Calculations on the reaction O-H* + SiMe3(NMe2) → O-SiMe3* + HNMe2 (first ligand exchange) on OH-terminated amorphous InGaZnO$_{4}$ (6.9 OH/nm²) (1.16 nm² slab cell) with RPBE//r2SCAN+rVV10 (remark: r2SCAN+rVV10 missed its lab check on barriers; one patch of a glass that a learned potential made) yield a ΔE‡ (from the adsorbed state) of 0.20 eV, a transition-state energy relative to the separated reactants of 0.60 eV, a backward barrier from the adsorbed products of 0.87 eV and an overall energy barrier including desorption (largest rise from any state to a later one) of 1.08 eV.